Calculated properties

RhNiCdO₄ (Imma) by r²SCAN+U -> density 6.82 g cm⁻³, energy relative to the most stable decomposition products 19 meV/atom, density of states at the Fermi energy 0.40 per eV per atom
BrF (Cmc2₁) by r²SCAN+rVV10 -> atomic volume 22.0 Å3/atom
IrCoMnSi (P4/nmm) by r2SCAN meta-GGA -> atomic volume 12.2 Å3/atom
CoPr₂O₄ (Cmce) by r²SCAN+U (remark: 4f moments left out) -> magnetization M 0.00 μ_B/atom
Ti4BeN2 (Cmcm) by r2SCAN meta-GGA -> E_form -1.28 eV per atom
MoTiSi₂ (Cm) by r2SCAN meta-GGA -> magnetization M 0.00 μ_B/atom
C40 NbGe₂(112̄1) surface by r2SCAN meta-GGA -> E_vac − E_F 4.32 eV
MgSc₅Si (P2₁/m) by r2SCAN meta-GGA -> density 2.88 g cm⁻³, energy relative to the most stable decomposition products 42 meV/atom, atomization energy per atom 4.07 eV per atom, density of states at the Fermi energy 0.69 per eV per atom
AuCdS₂ (P1̄) by r2SCAN meta-GGA -> E_form -0.37 eV per atom
Al₃CuO₅ (P2₁/m) by r2SCAN meta-GGA -> density 4.27 g cm⁻³, energy relative to the most stable decomposition products 40 meV/atom, atomization energy per atom 6.02 eV per atom
WTiO₅ (P1̄) by r2SCAN meta-GGA -> atomic volume 12.6 Å3/atom
Nb₃As₄ (R3̄m) by r²SCAN+rVV10 -> density 7.37 g cm⁻³, energy relative to the most stable decomposition products 169 meV/atom, atomization energy per atom 5.22 eV per atom, density of states at the Fermi energy 0.51 per eV per atom
BaAc3Mn4O12 (I4/mmm) by r2SCAN meta-GGA -> atomic volume 12.3 Å3/atom
AgSbO3 (P-1) by r2SCAN meta-GGA -> magnetization M 0.00 μ_B/atom
AlPO₄ (P4̄n2) by derived from the RPA on the volume (on r²SCAN's orbitals) -> mass density ρ within the random phase approximation (RPA) 2.06 g cm⁻³ [experiment: AlPO4 (trigonal, P3121): density 2.56 g/cm³ (single crystal, 298 K)]
HfW4C5 (P63/mmc) by r2SCAN meta-GGA -> atomic volume 10.7 Å3/atom